Relaxed structures from a DFT study of an O vacancy near the interface of amorphous SiO2 on β-Ga2O3(-201)

They can include metastable forms and reference structures, such as a clean host or a free molecule. Learned potentials proposed many of the starting structures, and made any amorphous part.

A reaction's end (Ga60H2O155Si33, charge +2), relaxed in r2SCAN:
250
Lattice="10.5862 0 0 0.3246 10.5813 0 0 0 27.0751" pbc="T T T"
Ga 4.1 6.834 0.292
Ga 7.996 0.599 0.358
Ga 10.263 2.9 0.622
Ga 1.759 4.771 0.68
O 9.779 1.119 0.844
O 3.51 5.174 0.867
O 5.82 7.176 0.907
O 8.054 9.403 0.897
O 1.417 3.044 1.139
O 8.975 6.546 1.056
O 2.068 0.34 1.226
Ga 6.379 8.843 1.292
O 10.767 8.89 1.269
O 6.951 1.637 1.422
O 3.042 8.001 1.388
O 4.115 2.389 1.481
O 6.295 4.486 1.471
O 5.141 10.114 1.526
O 9.081 3.856 1.595
O 0.847 5.968 1.719
Ga 4.555 4.098 2.214
Ga 0.151 0.089 2.268
Ga 5.319 1.218 2.326
Ga 7.442 3.24 2.295
Ga 6.582 6.117 2.334
Ga 9.036 8.463 2.264
Ga 2.472 2.101 2.401
Ga 1.48 7.557 2.417
Ga 3.523 9.613 2.398
Ga 9.695 5.466 2.529
O 7.198 8.009 2.98
O 0.79 1.524 3.33
O 1.709 9.32 3.332
O 9.525 10.059 3.269
O 2.983 3.678 3.422
O 5.085 5.685 3.412
O 10.042 7.295 3.424
O 3.486 0.747 3.456
O 5.781 2.878 3.459
O 7.958 5.331 3.459
O 6.345 0.123 3.666
O 8.51 2.298 3.686
O 4.516 8.564 3.704
O 10.697 4.406 3.773
O 2.303 6.568 3.821
Ga 8.028 0.61 4.153
Ga 10.221 2.693 4.173
Ga 1.839 4.836 4.208
Ga 6.189 9.052 4.243
Ga 4.039 6.886 4.256
Ga 1.547 9.422 5.206
Ga 3.417 0.936 5.281
Ga 5.593 3.081 5.253
Ga 7.778 5.222 5.285
Ga 9.949 7.317 5.276
O 5.078 1.425 5.916
O 7.265 3.568 5.905
O 9.447 5.669 5.939
O 1.022 7.793 5.904
O 3.201 9.86 5.887
O 0.047 0.03 6.005
O 8.745 8.499 6.024
O 7.878 0.711 6.055
O 2.268 2.133 6.096
O 10.085 2.816 6.068
O 4.449 4.262 6.085
O 1.681 4.93 6.095
O 6.596 6.409 6.055
O 3.858 7.043 6.121
O 6.022 9.165 6.089
Ga 0.679 1.562 7.033
Ga 9.402 10.036 7.018
Ga 6.108 0.355 7.102
Ga 8.299 2.455 7.055
Ga 2.893 3.687 7.073
Ga 10.514 4.546 7.084
Ga 5.062 5.788 7.089
Ga 2.092 6.675 7.079
Ga 7.215 7.919 7.092
Ga 4.244 8.798 7.098
O 9.481 1.212 8.075
O 1.109 3.322 8.137
O 3.286 5.421 8.116
O 5.458 7.564 8.114
O 7.622 9.671 8.086
O 6.787 1.862 8.212
O 8.966 3.928 8.199
O 0.557 6.068 8.157
O 2.713 8.198 8.165
O 4.863 10.349 8.151
O 1.641 0.504 8.317
O 10.404 8.972 8.309
O 3.905 2.657 8.386
O 6.082 4.741 8.368
O 8.234 6.838 8.361
Ga 3.331 0.983 8.823
Ga 9.954 7.271 8.814
Ga 7.786 5.138 8.893
Ga 1.52 9.393 8.851
Ga 5.6 3.064 8.956
Ga 9.288 1.37 9.893
Ga 3.138 5.514 9.947
Ga 5.292 7.676 9.946
Ga 7.47 9.808 9.922
Ga 0.936 3.466 9.978
O 9.162 10.268 10.448
O 0.353 1.826 10.549
O 4.798 6.01 10.519
O 6.98 8.129 10.492
O 2.62 3.879 10.619
O 3.066 1.093 10.692
O 9.854 7.334 10.699
O 1.405 9.475 10.744
O 6.029 0.355 10.846
O 5.565 3.235 10.844
O 7.658 5.19 10.797
O 2.04 6.762 10.761
O 4.238 8.916 10.818
O 10.357 4.587 10.925
O 8.288 2.276 11.291
Ga 4.324 0.019 11.609
Ga 8.027 7.02 11.587
Ga 10.241 9.172 11.603
Ga 0.507 6.163 11.697
Ga 2.689 8.284 11.738
Ga 1.404 0.777 11.764
Ga 5.745 4.933 11.79
Ga 6.429 1.889 12.013
Ga 3.533 2.881 12.033
Ga 8.787 4.115 11.973
O 8.682 8.628 12.505
O 10.404 0.171 12.646
O 6.407 6.471 12.636
O 4.711 1.532 12.724
O 2.981 10.063 12.735
O 0.771 7.879 12.827
O 1.929 2.288 12.894
O 4.21 4.459 12.871
O 9.012 5.933 12.942
Ga 9.11 1.381 12.965
O 1.461 5.154 13.002
O 3.697 7.347 13.057
O 6.954 3.643 13.175
O 9.697 3.082 13.338
H 5.832 9.276 13.332
O 7.448 0.691 13.361
Ga 7.525 9.462 13.596
Ga 0.854 3.54 13.73
Ga 3.106 5.729 13.667
H 2.941 10.111 13.701
Ga 5.48 7.565 13.777
Si 8.46 6.535 14.425
Si 0.599 7.888 14.468
O 7.396 7.806 14.553
Si 6.991 3.834 14.842
O 0.95 9.391 14.932
O 1.691 6.838 15.045
O 9.802 7.25 15.025
O 7.822 5.22 15.143
O 0.747 4.189 15.434
O 4.82 7.244 15.41
O 7.668 2.508 15.49
O 5.508 3.962 15.51
O 9.268 0.361 15.583
O 3.157 5.149 15.661
Si 1.514 5.481 15.974
Si 0.498 10.432 16.105
O 1.159 1.133 16.279
Si 8.114 1.235 16.387
O 3.228 2.774 16.395
Si 4.185 4.07 16.425
Si 4.851 8.024 16.795
O 3.907 9.37 16.827
O 6.863 0.315 16.854
O 6.383 8.464 17.137
Si 2.118 2.004 17.3
O 0.936 5.951 17.368
O 0.509 9.521 17.419
O 8.92 1.701 17.689
O 4.466 4.549 17.942
O 4.229 7.117 17.989
Si 6.761 9.778 18.003
O 3.031 1.057 18.205
O 8.097 4.122 18.157
O 1.289 2.958 18.309
Si 3.81 10.111 18.294
O 9.127 6.415 18.681
Si 4.86 5.887 18.825
O 6.461 6.102 18.773
Si 10.744 6.268 18.769
O 5.367 10.117 18.812
Si 8.446 2.708 18.855
Si 0.991 9.2 18.944
O 8.01 9.521 18.998
Si 7.889 5.443 19.084
O 2.582 9.436 19.125
O 0.742 7.654 19.3
O 7.072 2.167 19.526
Si 0.617 3.436 19.73
O 0.529 5.048 19.735
O 9.714 2.811 19.844
O 10.552 10.109 19.816
O 4.294 5.892 20.33
Si 9.007 9.793 20.266
O 7.882 4.957 20.62
Si 6.929 1.546 21.036
O 1.421 3.038 21.043
O 8.094 0.444 21.1
O 5.472 0.884 21.248
O 9.113 8.547 21.292
O 3.305 10.29 21.72
Si 4.38 5.59 21.947
Si 7.288 4.347 22.012
O 7.317 2.729 22.057
Si 4.137 0.813 22.165
O 3.546 2.296 22.208
O 5.726 4.723 22.158
Si 2.335 3.333 22.346
O 3.017 4.797 22.337
O 0.885 8.793 22.531
Si 9.825 8.653 22.758
Si 2.162 9.781 22.823
O 4.504 6.882 22.919
O 8.264 4.919 23.153
O 1.185 0.585 23.311
O 9.273 10.005 23.484
O 9.316 7.345 23.566
O 4.588 0.481 23.68
O 1.446 3.103 23.708
O 3.066 9.192 24.023
Si 8.26 6.221 24.115
O 6.723 6.638 24.237
Si 0.905 1.73 24.39
Si 5.21 7.17 24.386
O 9.911 1.608 24.738
O 5.512 8.743 24.709
Si 4.406 9.89 24.652
Si 8.986 0.244 24.875
O 7.665 0.72 25.647
O 8.705 5.802 25.598
O 4.27 6.634 25.575
O 1.644 1.446 25.825
O 9.918 9.703 25.906
O 4.072 10.499 26.119
O 0.236 7.229 26.313
O 1.802 9.382 26.334
Si 2.248 0.184 26.66
O 10.704 4.638 26.713
Si 0.368 8.784 26.684
Si 9.776 6.046 26.751

A reaction's end (Ga60H2O155Si33, charge +2), relaxed in r2SCAN:
250
Lattice="10.5862 0 0 0.3246 10.5813 0 0 0 27.0751" pbc="T T T"
Ga 4.1 6.832 0.294
Ga 7.995 0.6 0.363
Ga 10.263 2.898 0.632
Ga 1.757 4.771 0.685
O 9.779 1.117 0.846
O 3.508 5.174 0.866
O 5.821 7.178 0.903
O 8.054 9.403 0.9
O 1.417 3.043 1.141
O 8.973 6.547 1.059
O 2.069 0.343 1.223
Ga 6.378 8.844 1.295
O 10.769 8.892 1.272
O 6.949 1.641 1.42
O 3.039 8.003 1.384
O 4.116 2.39 1.481
O 6.295 4.486 1.468
O 5.141 10.117 1.522
O 9.077 3.858 1.593
O 0.841 5.97 1.719
Ga 4.555 4.099 2.214
Ga 0.148 0.09 2.276
Ga 5.319 1.22 2.328
Ga 7.441 3.242 2.3
Ga 6.582 6.116 2.332
Ga 9.033 8.465 2.268
Ga 2.473 2.102 2.403
Ga 1.477 7.56 2.417
Ga 3.522 9.617 2.396
Ga 9.691 5.465 2.534
O 7.195 8.008 2.981
O 0.789 1.524 3.333
O 1.707 9.325 3.333
O 9.525 10.058 3.278
O 2.981 3.68 3.42
O 5.08 5.689 3.401
O 10.034 7.295 3.424
O 3.487 0.75 3.455
O 5.783 2.88 3.46
O 7.954 5.322 3.459
O 6.349 0.124 3.668
O 8.512 2.293 3.687
O 4.517 8.567 3.695
O 10.693 4.4 3.77
O 2.3 6.568 3.814
Ga 8.029 0.609 4.169
Ga 10.22 2.688 4.187
Ga 1.833 4.837 4.201
Ga 4.036 6.889 4.246
Ga 6.187 9.054 4.244
Ga 1.54 9.433 5.211
Ga 3.411 0.943 5.28
Ga 5.597 3.079 5.256
Ga 7.779 5.21 5.287
Ga 9.935 7.327 5.275
O 5.075 1.424 5.911
O 7.267 3.559 5.916
O 9.446 5.673 5.933
O 1.012 7.798 5.889
O 3.2 9.865 5.882
O 0.046 0.036 6.027
O 6.596 6.404 6.044
O 8.738 8.509 6.033
O 7.879 0.712 6.074
O 2.259 2.135 6.095
O 10.077 2.811 6.077
O 4.445 4.269 6.068
O 1.672 4.93 6.087
O 3.854 7.051 6.105
O 6.019 9.168 6.088
Ga 9.399 10.045 7.045
Ga 6.104 0.354 7.102
Ga 0.675 1.567 7.059
Ga 8.3 2.449 7.09
Ga 2.887 3.697 7.056
Ga 10.507 4.548 7.081
Ga 5.058 5.79 7.073
Ga 2.084 6.685 7.057
Ga 7.209 7.916 7.087
Ga 4.236 8.802 7.098
O 9.485 1.215 8.121
O 1.092 3.314 8.133
O 3.279 5.441 8.089
O 5.458 7.55 8.089
O 2.696 8.202 8.14
O 7.602 9.671 8.105
O 6.763 1.855 8.22
O 8.965 3.943 8.19
O 0.557 6.069 8.154
O 4.865 10.356 8.15
O 1.661 0.508 8.34
O 10.397 8.97 8.308
O 3.899 2.681 8.36
O 6.074 4.735 8.37
O 8.223 6.835 8.359
Ga 3.348 1.005 8.82
Ga 9.945 7.27 8.806
Ga 7.778 5.133 8.893
Ga 1.515 9.395 8.86
Ga 5.586 3.064 8.955
Ga 3.091 5.584 9.91
Ga 5.294 7.629 9.918
Ga 7.44 9.797 9.941
Ga 9.321 1.355 9.971
Ga 0.903 3.433 9.973
O 4.784 5.97 10.492
O 6.961 8.109 10.503
O 9.123 10.263 10.473
O 0.411 1.782 10.601
O 2.569 3.947 10.559
O 3.218 1.232 10.698
O 9.826 7.308 10.688
O 4.197 8.87 10.677
O 1.339 9.48 10.726
O 7.622 5.169 10.795
O 2.026 6.804 10.783
O 5.474 3.159 10.875
O 10.341 4.558 10.942
O 6.005 0.289 10.987
O 8.211 2.372 11.12
Ga 8.023 6.981 11.571
Ga 10.22 9.182 11.606
Ga 4.566 10.492 11.591
Ga 0.487 6.171 11.68
Ga 3.528 2.911 11.839
Ga 5.737 4.917 11.763
Ga 2.683 8.365 11.77
Ga 1.45 0.727 11.891
Ga 8.783 4.027 11.945
Ga 6.566 1.862 11.974
O 8.665 8.6 12.498
O 6.393 6.434 12.646
O 3.043 10.067 12.634
O 10.4 0.144 12.703
O 4.769 1.558 12.825
O 4.202 4.418 12.831
O 0.737 7.885 12.826
O 2.002 2.317 12.883
O 9.002 5.907 12.935
O 1.438 5.16 12.984
O 3.71 7.322 13.035
O 6.974 3.615 13.165
H 5.789 9.276 13.312
O 7.469 0.678 13.393
O 9.709 2.994 13.351
Ga 9.226 1.229 13.519
Ga 7.447 9.436 13.506
Ga 3.1 5.704 13.589
Ga 0.87 3.534 13.689
H 4.605 1.521 13.776
Ga 5.456 7.518 13.791
Si 8.445 6.543 14.396
O 7.364 7.802 14.529
Si 0.576 7.89 14.458
Si 6.993 3.86 14.817
O 1.669 6.847 15.034
O 9.774 7.258 15.019
O 0.899 9.386 14.957
O 7.816 5.231 15.14
O 0.757 4.174 15.404
O 4.82 7.234 15.44
O 9.346 0.542 15.488
O 7.659 2.53 15.494
O 5.503 3.965 15.47
O 3.152 5.157 15.624
Si 1.507 5.48 15.936
Si 0.561 10.473 16.092
O 1.224 1.159 16.265
Si 8.124 1.286 16.406
O 3.275 2.788 16.38
Si 4.192 4.114 16.4
O 6.928 0.298 16.845
Si 4.86 8.041 16.804
O 3.93 9.397 16.831
O 6.4 8.474 17.137
Si 2.166 2.035 17.298
O 0.931 5.927 17.343
O 0.447 9.636 17.44
O 8.96 1.716 17.69
O 4.48 4.593 17.914
O 4.245 7.161 18.024
Si 6.788 9.774 18.009
O 3.081 1.094 18.208
O 8.108 4.122 18.162
O 1.324 2.983 18.298
Si 3.834 10.139 18.293
Si 10.758 6.278 18.741
O 9.138 6.416 18.68
Si 4.871 5.911 18.83
O 6.474 6.11 18.78
O 5.396 10.14 18.808
Si 8.48 2.719 18.869
Si 0.982 9.244 18.938
O 8.031 9.52 19.009
Si 7.901 5.447 19.088
O 2.574 9.487 19.1
O 0.749 7.685 19.23
O 7.111 2.151 19.525
Si 0.657 3.464 19.723
O 0.562 5.077 19.728
O 9.755 2.83 19.841
O 10.556 10.119 19.856
O 4.302 5.888 20.334
Si 9.012 9.787 20.292
O 7.897 4.953 20.621
Si 6.934 1.546 21.04
O 1.463 3.057 21.03
O 8.08 0.427 21.127
O 5.465 0.909 21.232
O 9.123 8.532 21.303
O 3.309 10.298 21.717
Si 7.3 4.35 22.016
Si 4.392 5.595 21.954
O 7.327 2.732 22.054
Si 4.144 0.816 22.17
O 3.551 2.297 22.247
O 5.739 4.726 22.157
Si 2.345 3.341 22.359
O 3.031 4.803 22.352
O 0.897 8.79 22.534
Si 9.839 8.644 22.77
Si 2.171 9.784 22.825
O 4.519 6.889 22.921
O 8.275 4.918 23.157
O 1.192 0.588 23.312
O 9.281 9.995 23.49
O 9.335 7.334 23.575
O 4.622 0.459 23.668
O 1.432 3.109 23.702
O 3.08 9.194 24.019
Si 8.27 6.218 24.123
O 6.734 6.642 24.232
Si 0.901 1.733 24.389
Si 5.22 7.167 24.395
O 9.907 1.605 24.729
O 5.517 8.738 24.735
Si 4.418 9.89 24.656
Si 8.987 0.24 24.88
O 7.664 0.715 25.649
O 8.707 5.799 25.606
O 4.277 6.62 25.576
O 1.638 1.453 25.824
O 9.921 9.703 25.91
O 4.071 10.517 26.111
O 0.237 7.23 26.316
O 1.804 9.387 26.329
Si 2.248 0.192 26.658
O 10.706 4.637 26.715
Si 0.373 8.785 26.688
Si 9.78 6.046 26.76

A reaction's end (Ga60H2O155Si33, charge +2), relaxed in r2SCAN:
250
Lattice="10.5862 0 0 0.3246 10.5813 0 0 0 27.0751" pbc="T T T"
Ga 4.123 6.857 0.299
Ga 8.017 0.617 0.365
Ga 10.291 2.911 0.632
Ga 1.78 4.79 0.681
O 9.804 1.13 0.841
O 3.532 5.195 0.865
O 5.846 7.2 0.904
O 8.077 9.423 0.912
O 1.452 3.056 1.125
O 8.981 6.541 1.055
O 2.086 0.346 1.219
Ga 6.401 8.866 1.304
O 10.781 8.893 1.277
O 6.979 1.663 1.425
O 3.068 8.023 1.393
O 4.144 2.414 1.481
O 6.325 4.508 1.468
O 5.166 10.142 1.524
O 9.114 3.868 1.608
O 0.87 5.99 1.718
Ga 4.583 4.124 2.213
Ga 0.18 0.108 2.27
Ga 5.346 1.244 2.329
Ga 7.47 3.265 2.303
Ga 6.615 6.139 2.329
Ga 9.057 8.494 2.285
Ga 2.501 2.128 2.401
Ga 1.505 7.578 2.42
Ga 3.55 9.638 2.4
Ga 9.723 5.487 2.533
O 7.222 8.03 2.987
O 0.815 1.553 3.322
O 1.735 9.346 3.33
O 9.556 10.086 3.278
O 3.009 3.706 3.419
O 5.112 5.714 3.403
O 10.065 7.316 3.428
O 3.513 0.775 3.454
O 5.81 2.906 3.46
O 7.987 5.351 3.461
O 6.376 0.146 3.664
O 8.539 2.324 3.694
O 4.547 8.591 3.702
O 0.143 4.433 3.778
O 2.333 6.593 3.823
Ga 8.056 0.637 4.161
Ga 10.251 2.72 4.178
Ga 1.87 4.862 4.218
Ga 4.07 6.912 4.256
Ga 6.217 9.079 4.251
Ga 1.584 9.456 5.208
Ga 3.454 0.975 5.281
Ga 5.628 3.12 5.254
Ga 7.816 5.258 5.29
Ga 9.983 7.349 5.282
O 5.117 1.461 5.909
O 7.301 3.604 5.906
O 9.485 5.702 5.949
O 1.056 7.827 5.903
O 3.239 9.896 5.88
O 0.084 0.068 6.001
O 6.636 6.452 6.05
O 8.78 8.536 6.028
O 7.913 0.744 6.061
O 2.305 2.178 6.087
O 10.122 2.854 6.074
O 4.483 4.309 6.075
O 1.718 4.968 6.106
O 3.898 7.084 6.12
O 6.059 9.204 6.094
Ga 0.724 1.599 7.027
Ga 9.438 10.073 7.018
Ga 6.143 0.395 7.109
Ga 8.335 2.494 7.057
Ga 2.934 3.73 7.075
Ga 10.554 4.584 7.103
Ga 5.102 5.832 7.084
Ga 2.132 6.717 7.084
Ga 7.249 7.962 7.097
Ga 4.281 8.842 7.105
O 9.529 1.248 8.066
O 1.149 3.355 8.149
O 3.335 5.474 8.123
O 5.51 7.603 8.115
O 2.746 8.243 8.15
O 7.653 9.714 8.107
O 4.894 10.399 8.14
O 6.825 1.903 8.208
O 9.002 3.966 8.206
O 0.597 6.116 8.166
O 1.684 0.549 8.315
O 10.434 9.02 8.309
O 3.951 2.707 8.365
O 6.124 4.782 8.358
O 8.268 6.881 8.366
Ga 3.373 1.036 8.829
Ga 9.986 7.32 8.811
Ga 1.56 9.437 8.848
Ga 7.821 5.181 8.891
Ga 5.64 3.107 8.95
Ga 9.377 1.399 9.876
Ga 5.381 7.709 9.948
Ga 7.494 9.88 9.949
Ga 1.009 3.477 9.999
Ga 3.219 5.585 9.957
O 4.893 6.046 10.535
O 7.06 8.183 10.533
O 9.19 10.331 10.482
O 0.405 1.858 10.617
O 2.672 3.961 10.626
O 3.13 1.227 10.676
O 9.897 7.377 10.702
O 1.418 9.502 10.716
O 5.614 3.28 10.83
O 7.7 5.251 10.801
O 2.164 6.844 10.808
O 4.329 8.94 10.776
O 6.031 0.397 10.866
O 10.431 4.654 10.907
O 8.316 2.343 11.239
Ga 4.288 0.07 11.636
Ga 8.108 7.097 11.606
Ga 10.321 9.222 11.583
Ga 0.616 6.228 11.661
Ga 5.812 4.958 11.802
Ga 2.796 8.417 11.791
Ga 1.516 0.762 11.887
Ga 8.861 4.191 11.92
Ga 6.439 1.917 12
Ga 3.578 2.918 12.011
O 8.836 8.681 12.597
O 10.437 0.218 12.68
O 4.753 1.6 12.743
O 6.485 6.497 12.709
O 3.07 10.095 12.671
Ga 9.157 1.475 12.798
O 0.81 7.87 12.83
O 1.976 2.361 12.905
O 4.257 4.507 12.863
O 1.486 5.203 13.017
O 9.004 5.964 12.954
O 3.775 7.385 13.14
O 6.935 3.651 13.18
O 9.709 3.155 13.296
O 7.549 0.718 13.36
Ga 0.87 3.579 13.712
Ga 3.135 5.745 13.652
Ga 5.505 7.465 13.896
Ga 8.214 9.61 14.003
H 4.675 9.695 14.072
H 5.399 9.697 14.315
Si 8.376 6.563 14.388
Si 0.555 7.865 14.447
O 7.361 7.975 14.528
Si 6.919 3.837 14.834
O 0.79 9.384 14.908
O 9.714 7.284 15.011
O 7.691 5.281 15.131
O 1.634 6.863 15.099
O 0.676 4.206 15.419
O 7.612 2.512 15.507
O 5.434 3.901 15.516
O 4.908 7.056 15.523
O 8.984 0.11 15.584
O 3.098 5.127 15.646
Si 1.462 5.478 15.972
Si 0.349 10.372 16.097
O 0.887 1.16 16.231
O 3.091 2.732 16.326
Si 7.943 1.202 16.388
Si 4.086 4.006 16.398
O 3.835 9.226 16.828
O 6.675 0.332 16.888
Si 4.819 7.914 16.862
Si 1.957 1.97 17.213
O 6.325 8.432 17.22
O 0.894 5.91 17.384
O 0.427 9.48 17.414
O 8.855 1.592 17.643
O 4.349 4.446 17.934
O 4.167 7.027 18.049
O 2.84 0.942 18.051
O 8.101 4.027 18.146
Si 6.632 9.781 18.057
O 1.22 2.936 18.279
Si 3.682 10.032 18.252
O 9.038 6.363 18.631
O 6.391 5.949 18.715
Si 8.426 2.607 18.837
Si 4.791 5.761 18.829
Si 10.655 6.22 18.754
O 5.218 10.114 18.82
Si 0.893 9.15 18.946
O 7.893 9.553 19.043
Si 7.838 5.353 19.056
O 2.485 9.367 19.13
O 0.623 7.611 19.305
O 7.051 2.085 19.521
Si 0.562 3.39 19.713
O 0.403 4.996 19.727
O 9.69 2.689 19.826
O 10.464 10.078 19.802
O 4.266 5.779 20.344
Si 8.934 9.768 20.293
O 7.836 4.904 20.603
O 1.385 3.032 21.023
Si 6.9 1.509 21.051
O 8.066 0.415 21.157
O 5.447 0.839 21.246
O 9.06 8.513 21.303
O 3.276 10.251 21.701
Si 7.265 4.316 22.015
Si 4.357 5.537 21.969
Si 4.097 0.784 22.143
O 3.511 2.27 22.138
O 7.288 2.7 22.056
O 5.706 4.682 22.193
Si 2.303 3.303 22.329
O 2.988 4.764 22.367
O 0.858 8.761 22.508
Si 9.802 8.62 22.76
Si 2.138 9.744 22.81
O 4.491 6.847 22.912
O 8.254 4.894 23.141
O 1.163 0.549 23.295
O 9.258 9.965 23.499
O 9.312 7.306 23.566
O 4.521 0.491 23.672
O 1.427 3.063 23.691
O 3.043 9.16 24.011
Si 8.253 6.188 24.117
O 6.718 6.614 24.235
Si 0.894 1.692 24.381
Si 5.21 7.163 24.37
O 5.516 8.745 24.63
Si 4.385 9.87 24.63
O 9.902 1.581 24.728
Si 8.975 0.223 24.881
O 8.703 5.77 25.598
O 4.276 6.664 25.579
O 7.659 0.708 25.654
O 1.65 1.415 25.806
O 9.918 9.7 25.919
O 4.074 10.454 26.112
O 0.222 7.226 26.305
O 1.801 9.364 26.337
Si 2.255 0.163 26.656
O 10.72 4.643 26.716
Si 0.366 8.776 26.692
Si 9.774 6.037 26.751
